DFT results

SrCaMgAl7 in P-4m2 | r2SCAN | volume 22 Å3/atom
Nb$_{2}$Co$_{4}$AlGa in P4/mmm, #123, P4/mmm order with 100% unlike pairs | PET-OMat-S (machine-learned potential) | volume 13 Å3/atom
ordered CdS$_{0.25}$Se$_{0.75}$ in P3m1, #156 | r²SCAN+rVV10 | volume 28 Å3/atom
Ag$_{9}$Zn$_{2}$ in C2/m, #12 | PBEsol | volume 16 Å3/atom
AlSe in P63mc | LDA | volume 24 Å3/atom
Cr$_{3}$WTi$_{2}$C$_{6}$ in C2/m, #12, -1.5% uniaxial strain along [010] | PET-OMat-S (machine-learned potential) | volume 9 Å3/atom
MnAu$_{4}$Mg$_{3}$ in I4/mmm, #139 | r2SCAN | volume 17 Å3/atom
krypton in Im$\bar{3}$m, #229 | HSE06+D3 | volume 55 Å3/atom